DFT results

| formula | symmetry | system | functional | remark | result |
|---|---|---|---|---|---|
| NbZrTi2Si4 | Pm | Ge substituting for Si (site 1 of 4), 25% Ge | DFT (LDA) | - | density of states within about 0.4 eV of the Fermi energy 0.446 states/eV per atom |
| IrPtSi$_{2}$ | Pmn2$_{1}$, orthorhombic | - | TPSS | - | density of states within about 0.4 eV of the Fermi energy 0.156 states/eV per atom |
| TaNb$_{5}$N$_{6}$ | P$\bar{6}$m2, hexagonal | Ti$_{\mathrm{Nb}}$ (site 2 of 3), dopant: Ti, 20% | DFT-r2SCAN | - | density of states within about 0.4 eV of the Fermi energy 0.289 states/eV per atom |
| TiTaC$_{2}$ | Pmmn, orthorhombic | substitutional vanadium impurity at the titanium site, sublattice concentration 1/8 | r2SCAN+SOC | - | density of states within about 0.4 eV of the Fermi energy 0.293 states/eV per atom |
| zirconium(III) chloride (ZrCl$_{3}$) | P6$_{3}$/mcm, hexagonal | Hf$_{\mathrm{Zr}}$, sublattice concentration 1/6 | DFT-PBE | doubtful | density of states within about 0.4 eV of the Fermi energy 0.266 states/eV per atom |
| Sr$_{2}$TiNbO$_{6}$ | I4/m, tetragonal | La$_{\mathrm{Sr}}$, sublattice concentration 1/6 | SCAN | - | density of states within about 0.4 eV of the Fermi energy 0.252 states/eV per atom |
| ZrTa$_{5}$C$_{6}$ | P$\bar{3}$m1, trigonal | neutral Vac$_{\mathrm{C}}$ (site 1 of 3), 48 atoms per supercell | r2SCAN+D3(BJ) | - | density of states within about 0.4 eV of the Fermi energy 0.278 states/eV per atom |
| AuIn4 | Ccce | - | DFT-PBE | - | density of states within about 0.4 eV of the Fermi energy 0.417 states/eV per atom |
| MoNbS4 | - | sheet | DFT-r2SCAN | doubtful | density of states within about 0.4 eV of the Fermi energy 0.433 states/eV per atom |
| ordered Ta$_{0.25}$Nb$_{0.75}$N | P$\bar{6}$m2, hexagonal | - | r2SCAN+rVV10 | - | density of states within about 0.4 eV of the Fermi energy 0.085 states/eV per atom |
| ordered Sn$_{0.5}$Si$_{1.5}$GeC | Pm, monoclinic | - | RPBE | - | density of states within about 0.4 eV of the Fermi energy 0.191 states/eV per atom |
| TaWC$_{2}$ | Pmm2, orthorhombic | - | rSCAN | - | density of states within about 0.4 eV of the Fermi energy 0.524 states/eV per atom |
| ordered InAs$_{0.2}$Sb$_{0.8}$ | R3m, rhombohedral | Te$_{\mathrm{Sb}}$ (site 3 of 4), dopant: Te, 25% | DFT-PBE | - | density of states within about 0.4 eV of the Fermi energy 0.258 states/eV per atom |
| Hf4AlN3 | P63/mmc | Si substituting for Al, 25% Si | DFT-r2SCAN | - | density of states within about 0.4 eV of the Fermi energy 0.252 states/eV per atom |
| WHf$_{3}$S$_{5}$Se$_{3}$ | Pm, monoclinic | - | DFT-r2SCAN | - | density of states within about 0.4 eV of the Fermi energy 0.296 states/eV per atom |
| NiCu$_{3}$Al$_{4}$ | P4/mmm, tetragonal | In$_{\mathrm{Al}}$ (14-fold site), dopant: In, 6.25% | DFT-PBEsol | - | density of states within about 0.4 eV of the Fermi energy 0.244 states/eV per atom |
| C15 HfZn$_{2}$ | Fd$\bar{3}$m, cubic | W$_{\mathrm{Hf}}$, sublattice concentration 1/8 | r2SCAN+SOC | - | density of states within about 0.4 eV of the Fermi energy 0.797 states/eV per atom |
| PtNi$_{3}$Al$_{4}$ | R3, rhombohedral | - | DFT-PBEsol | - | density of states within about 0.4 eV of the Fermi energy 0.262 states/eV per atom |
| CaZrIn3Sn3 | P4mm, #99 | V(Ca)^× center, supercell of 32 atoms | DFT-r2SCAN | - | density of states within about 0.4 eV of the Fermi energy 0.499 states/eV per atom |
| Nb3CP2 | R32 | neutral P vacancy, 24-atom cell | DFT-PBE | doubtful | density of states within about 0.4 eV of the Fermi energy 0.577 states/eV per atom |
| Si$_{2}$CGe | P3m1, trigonal | neutral Si$_{\mathrm{C}}$ (site 2 of 2), 32 atoms per supercell | DFT-r2SCAN | doubtful | density of states within about 0.4 eV of the Fermi energy 0.116 states/eV per atom |
| 1T-platinum(IV) selenide | P$\bar{3}$m1, trigonal | neutral Vac$_{\mathrm{Pt}}$, 27 atoms per supercell | TPSS | - | density of states within about 0.4 eV of the Fermi energy 0.278 states/eV per atom |
| Mo | Im-3m | neutral Mo vacancy, 32-atom cell | r2SCAN+rVV10 | doubtful | density of states within about 0.4 eV of the Fermi energy 0.578 states/eV per atom |
| β-BaZn$_{2}$As$_{2}$ | I4/mmm, tetragonal | Te$_{\mathrm{As}}$, sublattice concentration 1/10 | DFT-PBEsol | doubtful | density of states within about 0.4 eV of the Fermi energy 0.118 states/eV per atom |
| Pb$_{3}$CdSn$_{2}$Te$_{3}$Se$_{3}$ | Amm2, orthorhombic | - | DFT-PBEsol | - | density of states within about 0.4 eV of the Fermi energy 0.111 states/eV per atom |
| HfTiN | Cmmm, orthorhombic | neutral Vac$_{\mathrm{N}}$ (next to 2 Hf and 4 Ti), 24 atoms per supercell | DFT (LDA) | - | density of states within about 0.4 eV of the Fermi energy 0.585 states/eV per atom |
| RuPt | P$\bar{6}$m2, hexagonal | neutral N$_{\mathrm{i}}$, 36 atoms per supercell | DFT (LDA) | - | density of states within about 0.4 eV of the Fermi energy 1.290 states/eV per atom |
| dicobalt boride (Co$_{2}$B) | I4/mcm, tetragonal | O$_{\mathrm{B}}$, sublattice concentration 1/8 | DFT-PBEsol | - | density of states within about 0.4 eV of the Fermi energy 1.080 states/eV per atom; spin polarisation near the Fermi level -51.79 %; largest local magnetic moment (spin contribution) 1.139 μ_B |
| beta-titanous chloride | - | Ru$_{\mathrm{Ti}}$, sublattice concentration 1/6 | rev-vdW-DF2 | doubtful | density of states within about 0.4 eV of the Fermi energy 0.511 states/eV per atom |
| GaB$_{2}$As$_{3}$ | P3m1, trigonal | Si$_{\mathrm{Ga}}$ (site 2 of 2), dopant: Si, 25% | revTPSS | - | density of states within about 0.4 eV of the Fermi energy 0.184 states/eV per atom |
| CoNi$_{3}$Si$_{8}$ | Pm$\bar{3}$m, cubic | neutral Vac$_{\mathrm{Ni}}$, 24 atoms per supercell | DFT-PBEsol | - | density of states within about 0.4 eV of the Fermi energy 0.237 states/eV per atom |
| TlIn3SbBi3 | Amm2 | - | DFT-PBE | - | density of states within about 0.4 eV of the Fermi energy 0.418 states/eV per atom |